Simulation summary

Pt5SnP (P4/mmm), neutral vacant platinum site (Va_Pt) (12-fold site), 28-atom simulation cell by DFT (PBEsol) => density of states within about 0.4 eV of the Fermi energy 0.337 states/eV per atom
HfZr2Au2NiAl3 (Amm2) by DFT (PBEsol) => density of states within about 0.4 eV of the Fermi energy 0.477 states/eV per atom
1T-SiTe2 (P-3m1) by rev-vdW-DF2 => density of states within about 0.4 eV of the Fermi energy 0.499 states/eV per atom
Ba2IrCuO6 (I4/m), potassium atom occupying a barium lattice site (K_Ba), site fraction 1/6 by r2SCAN meta-GGA (remark: not the ground state) => density of states within about 0.4 eV of the Fermi energy 0.372 states/eV per atom, spin polarisation in the vicinity of the Fermi level 58.83 %, total spin magnetic moment of the cell 10.82 Bohr magnetons, maximum atom-resolved spin moment 1.206 Bohr magnetons
Zr4RuPd (P4/mmm), neutral vacant palladium site (Va_Pd), 24-atom simulation cell by MVS => density of states within about 0.4 eV of the Fermi energy 0.786 states/eV per atom
Sr2CuO3 (Immm), bismuth atom occupying a strontium lattice site (Bi_Sr), site fraction 1/10 by HSE06 hybrid DFT => density of states within about 0.4 eV of the Fermi energy 0.123 states/eV per atom
CaScS2 (R-3m), cadmium atom occupying a calcium lattice site (Cd_Ca), site fraction 1/7 by DFT (PBEsol) => density of states within about 0.4 eV of the Fermi energy 0.424 states/eV per atom
SiTe (R-3m), aluminum atom occupying a silicon lattice site (Al_Si), site fraction 1/14 by r2SCAN+rVV10 => density of states within about 0.4 eV of the Fermi energy 0.104 states/eV per atom
PtPd4Cu3 (Pmma), neutral vacant platinum site (Va_Pt), 32-atom simulation cell by r2SCAN+SOC => density of states within about 0.4 eV of the Fermi energy 0.876 states/eV per atom
Ti3Pd2PtIn3 (P-62m) by WC => density of states within about 0.4 eV of the Fermi energy 0.730 states/eV per atom, spin polarisation in the vicinity of the Fermi level 3.22 %, maximum atom-resolved spin moment 0.335 Bohr magnetons
ordered Ga0.5Al0.5Sb (C222), silicon atom occupying an antimony lattice site (Si_Sb), site fraction 1/16 by r2SCAN meta-GGA => density of states within about 0.4 eV of the Fermi energy 0.328 states/eV per atom
Fe6Pt2PdNi (P4mm), ruthenium atom occupying an iron lattice site (Ru_Fe) (site 1 of 6), with 16.7% ruthenium by BLYP => density of states within about 0.4 eV of the Fermi energy 1.082 states/eV per atom, spin polarisation in the vicinity of the Fermi level -41.01 %, total spin magnetic moment of the cell 14.53 Bohr magnetons, maximum atom-resolved spin moment 2.936 Bohr magnetons
TiTaC2 (R-3m), Mn substituting for Ta (site 1 of 2), 25% Mn by rev-vdW-DF2 => density of states within about 0.4 eV of the Fermi energy 0.292 states/eV per atom, spin polarisation in the vicinity of the Fermi level -10.94 %, total spin magnetic moment of the cell 2.063 Bohr magnetons, maximum atom-resolved spin moment 2.060 Bohr magnetons
YCo2In (Pmma), silver atom occupying an indium lattice site (Ag_In), site fraction 1/8 by HSE06 hybrid DFT => density of states within about 0.4 eV of the Fermi energy 0.315 states/eV per atom, spin polarisation in the vicinity of the Fermi level 24.28 %, maximum atom-resolved spin moment 2.154 Bohr magnetons
WFe4Al (F-43m) by rSCAN => density of states within about 0.4 eV of the Fermi energy 0.621 states/eV per atom, spin polarisation in the vicinity of the Fermi level 22.62 %, maximum atom-resolved spin moment 2.375 Bohr magnetons
Mo3RuFe8 (P3m1) by r2SCAN meta-GGA => density of states within about 0.4 eV of the Fermi energy 0.903 states/eV per atom, spin polarisation in the vicinity of the Fermi level -23.06 %, maximum atom-resolved spin moment 2.777 Bohr magnetons
Rh4Zn3Sb (I4/mmm), lead atom occupying an antimony lattice site (Pb_Sb), site fraction 1/4 by DFT (PBEsol) => density of states within about 0.4 eV of the Fermi energy 0.271 states/eV per atom
Hf4Zr3C2N5 (I4mm), phosphorus atom occupying a nitrogen lattice site (P_N) (site 5 of 5), with 20% phosphorus by DFT (PBEsol) => density of states within about 0.4 eV of the Fermi energy 0.290 states/eV per atom
Mn4FeNi5 (C2/m), neutral vacant nickel site (Va_Ni) (site 3 of 3), 30-atom simulation cell by DFT (PBEsol) => density of states within about 0.4 eV of the Fermi energy 0.935 states/eV per atom, spin polarisation in the vicinity of the Fermi level -54.22 %, total spin magnetic moment of the cell 61.67 Bohr magnetons, maximum atom-resolved spin moment 3.481 Bohr magnetons
ordered NbPtSe1.5S0.5Te2, 2D sheet by rSCAN (remark: doubtful: the cells may differ in a second way, such as a distortion that only some of them made, so their differences needn't come from the stated change) => density of states within about 0.4 eV of the Fermi energy 0.426 states/eV per atom
SrCaRhAgN (Pmmm) by HSE06 hybrid DFT => density of states within about 0.4 eV of the Fermi energy 0.334 states/eV per atom, Hill-averaged shear modulus G_H 37.43 GPa, polycrystalline Young's modulus (Hill) 95.56 GPa, energy relative to the composition-weighted average of Ca2RhAgN and Sr2RhAgN in their P4/mmm forms 15.47 meV per atom, Poisson's ratio (Voigt–Reuss–Hill average) 0.277, v_L (polycrystal) 4.654 km/s
ordered Mg2.5Zn6.5Pt10Sn (P1), long dopant–dopant distance by DFT (PBEsol) => density of states within about 0.4 eV of the Fermi energy 0.227 states/eV per atom
CrCoNiPt (Pmmm) by HISS => density of states within about 0.4 eV of the Fermi energy 0.363 states/eV per atom, spin polarisation in the vicinity of the Fermi level 4.90 %, maximum atom-resolved spin moment 3.834 Bohr magnetons
Hf2Al (I4/mcm) by rVV10 => density of states within about 0.4 eV of the Fermi energy 1.101 states/eV per atom